First-principles data

Compound  Space group  Case  Functional  Remark  Result
Co(CO)2(NO)⁻ formation through loss of neutral PH3 in DEA to gaseous Co(CO)2(NO)(PH3)  -  -  ωB97M-V//ωB97X-D3(BJ)  not checked against measurements; spin-contaminated  minimum energy thermochemically required for the reaction at 0 K -0.49 eV
the gas-phase dissociative electron attachment e⁻ + BiCl2 → BiCl + Cl⁻  -  -  r²SCAN-D4//ωB97X-D3(BJ)  not checked against measurements  minimum energy thermochemically required for the reaction at 0 K -0.76 eV
(11-25) twin in WC-type TaN  -  -  RPBE  not checked against measurements  grain boundary energy 2.577 J m⁻²
gas-phase reaction YCl2 → YCl + Cl  -  -  ωB97M(2)//PBE0-D3(BJ)  not checked against measurements  reaction enthalpy for bond cleavage at 298 K 477.6 kJ mol⁻¹
amorphous In-Ga-Zn oxide (In:Ga:Zn = 1:2:1)  -  O atom (bonded to 1 In and 2 Ga; 3.52 Å from the defect) at an O vacancy holding one H (charge +1; as H on metal; the missing O was bonded to 1 In and 2 Ga; nearest metals Ga at 1.9 Å, In at 2.0 Å, Ga at 2.9 Å, In at 3.1 Å and Zn at 3.3 Å)  HSE06 on r²SCAN geometries  such values missed their lab check; a learned potential made the glass; includes a lasting rearrangement of the glass  NQCC C_Q for ¹⁷O 3.60 MHz
gaseous CuCl(vtms)  -  name: chloro(vinyltrimethylsilane)copper  r²SCAN-D4//ωB97X-D3(BJ)  not checked against measurements; the double hybrid and the other functionals disagree  first vertical ionization energy 8.88 eV; adiabatic ionization potential with rearrangement of the cation 8.54 eV
Ir growth on Ir(111) by thermal ALD with alternating pulses of Ir(acac)3 and SiH4  -  doses: 10 Pa for 2 s then 100 Pa for 10 s, with 5 s purges, acac: acetylacetonate  a mean-field microkinetic model on RPBE//rev-vdW-DF2 (worse than guessing on published processes)  this model missed its lab check; the model has no sink for the precursor's carbon, so any that stays limits growth; no growth of Ir, with solid Ir3Si5 favoured; that may be false, as this functional puts deposition too far uphill  net number of Ir atoms deposited per unit area per cycle at 100 °C 0.00 atoms/nm²; net number of Ir atoms deposited per unit area per cycle at 200 °C 0.00 atoms/nm²
CoCl on the (0001) surface of cobalt  -  -  rev-vdW-DF2  -  shortest cobalt-cobalt bond from adsorbate to surface 2.27 Å; Co–Cl bond distance in the adsorbate 2.09 Å
the reaction CH2CHCH* + O* → CH2CHC* + OH* on Ru(0001)  -  -  harmonic transition-state theory on rev-vdW-DF2  this method missed its lab check on barriers  lg(kf/s⁻¹) at 200 °C, site-normalised, unit coverages -0.8; lg(kf/s⁻¹) at 300 °C, site-normalised, unit coverages 1.7; lg(kf/s⁻¹) at 400 °C, site-normalised, unit coverages 3.4; log10 of the reverse rate constant in s⁻¹ at 300 °C, per site at unit coverages 4.7
gas-phase dissociation SbH2(OMe)⁺ → SbH(OMe)⁺ + H  -  -  ωB97M-V//ωB97X-D3(BJ)  not checked against measurements  E_diss at 0 K 1.43 eV
ilmenite polymorph of CaTiO3  -  at equilibrium lattice parameters  PBEsol  not checked against measurements; the ilmenite-type cell's phonons weren't tested  total energy referenced to the perovskite polymorph 233.5 meV per formula unit
H3PO4-induced splitting of Ga(OH)2(H2O)-NHGa(OH)2(H2O) (GaN model cluster) at its Ga–N bond under aqueous conditions  -  1 M etchant, 3 more waters treated explicitly, bond from the metal to the incoming group forms first  LC-ωPBE-D3(BJ)/SMD//B3LYP-D4  this method missed its lab check; the metal has fewer neighbors than in many solids, so may react far more easily than its film; the metal may hold too few waters; ωB97M-V's barriers on metals are below measured ones; forms with a further bridge, which can be much lower, were left out  ΔG‡ at 25 °C (maximum rise in G from the reactants or any prior minimum) 69.7 kJ mol⁻¹; base-10 logarithm of the per-bond Eyring rate in s⁻¹ at 25 °C and an etchant concentration of 1 mol L⁻¹ 0.6
bulk SiGe (F-43m) in which 3.12% of the germanium sites are occupied by lead (impurity density 7.3×10²⁰ cm⁻³)  -  chemically ordered alloy, periodic neutral impurities, r2SCAN lattice of the undoped host, spin-orbit coupling neglected  TASK on r²SCAN geometries  not checked against measurements  v_doped/v_undoped (conduction band velocity, supercell folding corrected, at the filling level for one electron per dopant) 1; Bloch spectral weight of the unfolded CB where EF would lie if each dopant donated one electron 94 %; Pb character of the CB (at EF for 1 e⁻ per dopant) 2.4 %; projected weight of the undoped conduction band on the atom to be replaced, at the level one electron per dopant would reach 1.6 %
A-type La2O3  -  silicon-oxygen pair (Si_La–O_i), most stable geometry for each charge state  HSE06  not checked against measurements  relaxation volume of the defect with charge -1, electron chemical potential at the VBM 9.4 Å^3; relaxation volume for q = -1, EF at the CBM 8.6 Å^3; biaxial strain coefficient of the formation energy ((001) plane, tensile strain positive) in charge state -1, Fermi energy at the valence-band maximum 84 meV/%; strain sensitivity of the defect formation energy under [100] uniaxial tensile stress, signed minimum over orientations (q = -1, Fermi level at VBM) -14 meV/%; max ∂E_form/∂ε for [100] uniaxial stress, tension positive, maximum taken over orientations, charge state q = -1, εF = VBM 67 meV/%
clean Si(001)-(2×1) with a subsurface P atom under the reaction site  -  reaction SiH3CH3(g) → SiH2CH3* + H* (dissociative adsorption) at the two atoms of one dimer (bare Si and bare Si), A = 2.36 nm² per surface cell  RPBE//r²SCAN+rVV10  r2SCAN+rVV10 missed its lab check on barriers  activation energy from the adsorbed state 0.32 eV; ETS relative to separated reactants 0.35 eV; reverse activation energy 2.03 eV; overall energy barrier (largest rise from any state to a later one) 0.35 eV
RbGa7  No. 166  at the r2SCAN equilibrium geometry  r²SCAN + spin-orbit coupling  -  average carrier speed at the Fermi level 6.22 ×10⁵ m/s
Al3Ta  No. 139  randomly distributed substitutional Al on Ta sites, D0₂₂ structure, 6.2 defects per 100 lattice sites, i.e. 25% of the Ta sublattice  r²SCAN on PBEsol geometries  -  rough proportion of the projected density of states (PDOS) at the Fermi energy due to tantalum 72 %; rough proportion of the projected density of states (PDOS) at the Fermi energy due to aluminum 28 %
the aqueous cleavage of the Si-O bond of Si(OH)3-OSn(OH)3 (a cluster model of a silicate of Sn) by HF  -  3 further explicit waters, etchant at 1 mol/L, associative path  ωB97M-V/SMD//B3LYP-D4  this method missed its lab check; includes the metal's uptake of water; the metal may hold too few waters; forms with a further bridge, which can be much lower, were left out  Gibbs energy change ΔG for forming the prereaction complex from the separated reactants at 25 °C -42.7 kJ mol⁻¹; G_rel of the 1st TS (forming Si–F bond, 25 °C, zero at separated reactants) 14.9 kJ mol⁻¹; Gibbs free energy of the intermediate (adduct) relative to the separated reactants at 25 °C -39.1 kJ mol⁻¹; G_rel(TS2) at 25 °C (Si–O bond rupture, isolated reactants = 0) -21.4 kJ mol⁻¹; ΔGPC relative to isolated reactants (T = 25 °C) -36.2 kJ mol⁻¹
gas-phase reaction PtBr3 → PtBr2 + Br  -  -  a collision-limit estimate on ωB97M-V//PBE0-D3(BJ)  not checked against measurements; spin-orbit coupling is treated only roughly  upper-bound log10 k(p→∞) at 200 °C, with k in s⁻¹ 0.0; upper-bound log10 k(p→∞) at 300 °C, with k in s⁻¹ 2.6; upper-bound log10 k(p→∞) at 400 °C, with k in s⁻¹ 4.4
metathesis reaction SiCl(CH3)3 + Si2H6 → SiHCl(CH3)2 + CH3SiH2SiH3 in the gas phase  -  -  transition-state theory with Eckart tunneling on ωB97M-V//ωB97X-D3(BJ)  not checked against measurements  decadic logarithm of the reaction rate constant in cm³ per molecule per second at 100 °C in the high-pressure limit -54.2; decadic logarithm of the reaction rate constant in cm³ per molecule per second at 200 °C in the high-pressure limit -45.9; decadic logarithm of the reaction rate constant in cm³ per molecule per second at 300 °C in the high-pressure limit -40.5; decadic logarithm of the reaction rate constant in cm³ per molecule per second at 400 °C in the high-pressure limit -36.7
unsupported 6-cation-layer HfO2 (001) slab cleaved from the monoclinic P21/c phase  -  26 Å² surface cell, 1 HCl added to each of the top and bottom faces  r²SCAN+rVV10  not checked against measurements  interlayer separation Δz between cation planes 1 and 2 (plane 1 at the surface, two-face average) 2.548 Å; interlayer separation Δz between cation planes 2 and 3 (plane 1 at the surface, two-face average) 2.581 Å; interlayer separation Δz between cation planes 3 and 4 (plane 1 at the surface, two-face average) 2.579 Å
B1-phase Al0.75Sc0.25N with La occupying 8.33% of cation sites  -  σ = 0, single SQS configuration, Al32Sc12La4N48  HSE06 on r²SCAN+rVV10 geometries  this method missed its lab check  theoretical bandgap (counting any defect levels) 2.4 eV
wurtzite AlN with 12.5% Mg and 12.5% Sn on the cation sublattice  -  σ = 0, single SQS configuration, Al36Mg6Sn6N48  r²SCAN+rVV10  -  static dielectric constant perpendicular to c at fixed strain 8.47; ε33^S (static) 10.16
surface reaction AlBrI3_ads → AlBrI2_ads + I_ads on Al3Sc(111), Al/Sc termination  -  -  harmonic transition-state theory on optB88-vdW//rev-vdW-DF2  the same calculation in rev-vdW-DF2 missed its lab check on barriers  decadic logarithm of the forward rate coefficient in s⁻¹ at 200 °C 9.8; decadic logarithm of the forward rate coefficient in s⁻¹ at 300 °C 10.3; decadic logarithm of the forward rate coefficient in s⁻¹ at 400 °C 10.6; log10 of the reverse rate constant in s⁻¹ at 300 °C, per site at unit coverages 2.6
amorphous SiO2 with 4.1 OH per nm²  -  reaction O-H* + AlMe2(OiPr) → O-AlMe2* + iPrOH (AlMe2(OiPr) = isopropoxodimethylaluminium) at a full inhibitor layer of bis(dimethylamino)dimethylsilane (bound by SiMe2(NMe2)2 + H* → SiC4H12N* + C2H7N; 2.1 per nm²), less one molecule per cell,, 1.45 nm² cell, gas at 10 Pa  transition-state theory on ωB97M-V//r²SCAN+rVV10  not checked against measurements; one patch of a glass that a learned potential made; the reference layer relaxed to a lower form; the slab has a lower form; with estimated vibrations  Arrhenius Ea of the reaction from the adsorbed state at 250 °C 0.74 eV; log10 of the forward rate constant from the adsorbed state (s⁻¹) at 250 °C 5.9; log10 of the rate constant of the reverse reaction in s⁻¹ at 250 °C 4.6; kB T² d ln k_des/dT for the gaseous product at 250 °C 1.33 eV; log10 k_des (k_des in s⁻¹) for the gaseous product at 250 °C 4.2; log10 of the probability of reaction per gas-surface collision at 250 °C -0.1
reaction TaBr5(g) + 13/4 SiHCl3(g) + 13/4 H2(g) → TaSi2(s) + 5/4 SiBr4(g) + 39/4 HCl(g)  -  -  ωB97M(2) with measured sublimation enthalpies and rev-vdW-DF2's formation energy of the solid  the same calculation in ωB97M-V missed its lab check  heat of reaction at 298 K (ΔH) 6.02 eV
amorphous InGaZnO_x (In/Ga/Zn molar ratio 4/2/3)  -  O atom (bonded to 3 In and 1 Zn at 2.05 to 2.38 Å), quenched sample no. 4, free of defects  HSE06 on r²SCAN geometries  such values missed their lab check; a learned potential made the glass  NQCC C_Q for ¹⁷O 2.23 MHz
defect complex of an oxygen vacancy and an added sulfur atom near the a-SiO2/a-InGaZnO4 heterointerface  -  0.8 Å from interface 1 on the amorphous InGaZnO4 side  r²SCAN  one site in one model; a lower structure may be missing; includes a wider rearrangement of the stack; an unsure charge correction; not checked against measurements  passivation reaction energy (negative if exothermic) exchanging atoms with orthorhombic S8 (Fermi level at mid-gap of amorphous InGaZnO4) 0.47 eV; passivation reaction energy (negative if exothermic) from H2S, releasing H2, Fermi level at mid-gap of amorphous InGaZnO4 0.75 eV
*CH3C(O)O → *CH2C(O)O + *H over Rh(111)  -  -  optB88-vdW//rev-vdW-DF2  not checked against measurements  energy of reaction with all species adsorbed separately 0.48 eV
one Hf atom on free-standing monolayer h-BN with a six-atom hole (one ring) whose 6 rim atoms each carry one H  -  -  rev-vdW-DF2 on r²SCAN+rVV10 geometries  the same calculation in r2SCAN+rVV10 missed its lab check  ETS (through-sheet penetration, free atom = 0) -0.75 eV; ΔETS for passing through the sheet (ref. adatom on pristine sheet) 0.02 eV
a-Al2O3 (7.2 F/nm²)  -  N atom (bonded to H and 2 C, and to Al of the surface) of intact adsorbed HNMe2, surface coverage 0.90 nm⁻²  r²SCAN ΔSCF on r²SCAN+rVV10 geometries  its lab check passed, but had no case like this; one small patch, and a learned potential made the glass; the surface is metastable, as it has a lower form  BE(N 1s) relative to E_vac of the surface prior to adsorption (single-line experimental calibration) 407.23 eV
aqueous equilibrium [Ge(OH)5]⁻ + C6H8O7 ⇌ [Ge(C6H5O7)(OH)2(H2O)]⁻ + 2 H2O  -  ligand, in any protonation state: citrate  LC-ωPBE-D3(BJ)/SMD//B3LYP-D4 with no outer waters  not checked against measurements, and ωB97M-V/SMD's mean absolute error on binding constants is 8.1 log units  log10(Keq) at T = 25 °C 13.7